{"formula": "P(NMe2)3 adsorbed on α-cristobalite SiO2(101) with 4.9 single silanols per nm²", "case": "undissociated, 0.61 molecules/nm²", "xc": "rev-vdW-DF2//r2SCAN+rVV10", "remark": "the same calculation in r2SCAN+rVV10 missed its lab check", "adsorption energy E_ads (negative = exothermic) [eV]": -0.89}